According to rev-vdW-DF2, Ru(MeCp)2 adsorbed on Ru(0001) precovered with 7.5 CO per nm² (1.59 nm² cell) has a shortest bond from adsorbate H to surface Ru of 2.01 Å, a shortest bond from adsorbate C to surface Ru of 2.38 Å, a longest Ru-C bond length within the adsorbate of 2.23 Å and a longest C-C bond length within the adsorbate of 1.49 Å.